Simulation summary

Compound, Case, Theory, Remark, Result
bare Ru(0001), "band of the rock of CH3 bonded to Ru and Si (mixed with the rock of CH3 bonded to Si; the highest in wavenumber of 3 such; one mode per cell) at the reacting site before the step Cl* + SiMe3* → SiMe3Cl (earlier: SiMe3Cl dissociates at its bond to Cl), 1.0 nm² cell", r2SCAN+rVV10, such values missed their lab check in r2SCAN+rVV10, harmonic frequency 827 1/cm; harmonic vibrational frequency upon H-to-D isotopic substitution 676 1/cm
wurtzite beryllium oxide, "Ga_Be, charge state +1, free-carrier scattering neglected, directionally averaged", r2SCAN + T-matrix and Boltzmann transport, this method missed its lab check on dopants that give free carriers; the defect's scattering is probably a little low, "lattice contribution to the thermal conductivity at 300 K with 1 × 10¹⁷ defects per cm³ 353 W/(m K); κ_ph (T = 300 K, n_def = 1 × 10¹⁸ cm⁻³) 348 W/(m K); lattice thermal conductivity at 300 K for a defect concentration of 1 × 10¹⁹ cm⁻³ 309 W/(m K); κ_L at 300 K with 1 × 10²⁰ defects/cm³ 172 W/(m K); 300 K lattice thermal conductivity at a defect density of 1E21 cm-3 47.2 W/(m K)"
m-HfO₂(-111) chlorinated to 9.2 Cl per nm², "reaction Hf(hfac)3* + Cl* → Hf vacancy + HfCl(hfac)3(g) at a top Hf atom (originally bonded to 4 O and 3 Cl), 1.31 nm² surface cell", RPBE//r2SCAN+rVV10, not checked against measurements; a state may be metastable; crowded by its periodic images; includes the strain of a crowded layer; may include a rearrangement of the surface, desorption energy of the volatile etch product -1.12 eV
third intermediate in the aqueous cleavage of the Si-N bond of Si(NHSiH3)(OH)2-NHSiH3 (a cluster model of silicon nitride) by acid hydrolysis with H3O⁺, "3 further explicit waters, etchant at 1 mol/L, associative path; at this point: adduct", ωB97M-V/SMD//B3LYP-D4, -, bond order (Wiberg) of the Si–N linkage to the departing fragment 0.44; IAO atomic charge at the Si centre 1.83 e; q_IAO(leaving N) -0.93 e